DFT results

compound & symmetry & case & theory & remark & result \\
\hline
GeCl$_2$ & - & 2D sheet & GGA-PBEsol & - & average nearest-neighbor distance 2.667 Å; z$_{max}$ − z$_{min}$ of the atomic positions 2.934 Å; unit cell dimension a 3.858 Å; mean bond length between the Cl site and its 3 nearest neighbours 2.667 Å \\
Pb$_2$TiTaO$_6$ & P4/mmm & on the lattice of Ba2TiTaO6 & GGA-PBE & - & density of states N(E) averaged over approximately E$_F$ ± 0.2 eV 0.276 states/eV per atom; spin polarisation of the electronic states near the Fermi level 50.81 %; highest spin moment of any atom 0.730 μB \\
Zn2SSe & P-4m2 & P-4m2 order with 33% unlike pairs & MACE-MPA-0+D3(BJ) (machine-learned potential) & - & volume per atom 21.1 Å^3/atom \\
ordered Bi$_2$Se$_{1.5}$Te$_{1.5}$ & - & 2D sheet, on the lattice of Bi4S3Te3 & PBE+D4 & - & electron affinity χ 4.60 eV \\
LaSnAlTiO6 & F-43m & +2% uniaxial strain along [111] & SCAN & - & electron band mass 1.58 m_0 \\
SrPbTi$_2$O$_6$ & Pmm2 & - & revTPSS & doubtful & electron band mass 0.67 m_0 \\
PdTa$_2$Te$_5$ & - & 2D sheet & GGA-PBEsol & - & average nearest-neighbor distance 2.712 Å; z$_{max}$ − z$_{min}$ of the atomic positions 5.161 Å; unit cell dimension a 3.546 Å; length of lattice vector b 16.86 Å; average distance from the Te site to the atoms in its nearest-neighbour shell 2.763 Å \\
MgCdZn$_4$O$_6$ & Cm & - & SevenNet-l3i5+D3(BJ) (machine-learned potential) & - & ΔE$_f$ -1.57 eV per atom \\